Simulation summary

compound, space group, case, functional, remark, result, observed
HfMn3Fe3SiGe5, P2, -0.8% biaxial strain in the (100) plane, MACE-MPA-0 (machine-learned potential), -, atomic volume 13.6 Å3/atom, -
monoclinic ScInSiGeO7, "C2, no. 5", "C2 site ordering, fraction of unlike pairs = 0%", r2SCAN0, -, computed band gap 6.08 eV, -
cubic AgCuNiBi, "F-43m, no. 216", -, DFT (PBEsol), -, heat of formation 0.34 eV per atom, -
tetragonal ordered Al0.5In0.5, "P4/mmm, no. 123", -, r2SCAN+rVV10, -, DOS within ~0.4 eV of EF 0.407 states/eV per atom, -
hexagonal CaEu2Ga3Si3, "P63/mmc, no. 194", -, PBE+U, -, total magnetic moment per atom 1.58 μ_B/atom, -
MoReSe4, P-6m2, -, DFT-LDA, -, total magnetic moment per atom 0.00 μ_B/atom, -
2H-NbS2, -, pressure: 6 GPa, rev-vdW-DF2, -, DOS within ~0.2 eV of EF 0.855 states/eV per atom, -
trigonal PtS2, "P-3m1, no. 164", -, PBE+D3(BJ), -, lowest Γ-point phonon frequency excluding acoustic modes (imaginary reported as negative) 292.5 cm-1, -
hexagonal ordered W0.25Mo0.75S2, "P-6m2, no. 187", -, rev-vdW-DF2, -, conduction-band effective mass 0.62 mₑ, -
orthorhombic Sr4V2TlO9, "Fmm2, no. 42", -, PBE+U, -, atomic volume 14.5 Å3/atom, -
chalcopyrite AgGaSe2, -, -, r2SCAN meta-GGA, -, computed minimum direct band gap 0.840 eV, "band gap 1.8 eV (chalcopyrite, 298 K, direct)"
monoclinic Cu2InAlO4, "C2/m, no. 12", (010) plane strained biaxially by +0.5%, DFT (PBEsol), -, lattice constant a 11.57 Å; lattice parameter b 3.040 Å; lattice constant c 5.452 Å; density ρ 5.822 g cm⁻³; average nearest-neighbour interatomic distance 1.894 Å; minimum first-shell coordination distance d_min of O 1.845 Å, -
TaCrAlC, P63mc, -, r2SCAN meta-GGA, doubtful: it includes the strain energy of another functional's geometry, heat of formation -0.28 eV per atom, -
orthorhombic NbVP2, "Imm2, no. 44", -, DFT (PBE), -, atomic volume 14.7 Å3/atom, -
monoclinic Ta6CN5, "P2/m, no. 10", -, r2SCAN meta-GGA, -, atomic volume 10.8 Å3/atom, -
trigonal ordered Si0.5Ge0.5, "P3m1, no. 156", (0001) plane strained biaxially by +1%, MACE-MPA-0 (machine-learned potential), -, atomic volume 22.1 Å3/atom, -